Task: estimate the transition-state theory on HSE06-D3(BJ)//r²SCAN+rVV10 (no better than guessing on published processes) result for the initial uptake of dicarbonyl(cyclopentadienyl)(ethyl)ruthenium with no inhibitor on wurtzite CoO(0001) with 5.7 bridging OH per nm² (a model of cobalt's native oxide) versus amorphous SiO₂ with 4.1 OH per nm² (partial pressure of the precursor: 10 Pa) (remark: r2SCAN+rVV10 missed its lab check on sticking probabilities; first steps on ideal surfaces, not a film's selectivity; one patch of a glass that a learned potential made; the limits are for a further step that takes 1 s or no time; the slab has a lower form; this approach missed its lab check on selectivity; uptake on SiO2 is rough).
Answer: lower-bound log₁₀ uptake-rate ratio, oxidised Co/SiO₂, at 150 °C -6.5, lower-bound log₁₀ uptake-rate ratio, oxidised Co/SiO₂, at 250 °C -7.9, lower-bound log₁₀ uptake-rate ratio, oxidised Co/SiO₂, at 350 °C -8.0, log10(r_ox-Co/r_SiO₂) upper bound (150 °C) -5.4, log10(r_ox-Co/r_SiO₂) upper bound (250 °C) -4.5 and log10(r_ox-Co/r_SiO₂) upper bound (350 °C) -3.9